First-principles data

PBE0-D3(BJ) gives gaseous SnF4(PH3) a smallest Sn-F interatomic distance, central atom to ligand of 1.892 Å, a longest tin-fluorine distance from centre to ligand of 1.909 Å, a distance from the central Sn to the ligand P atom of 2.710 Å, an IAO atomic charge at the Sn center of 2.06 e and a Q_Bader of the central Sn of 2.64 e.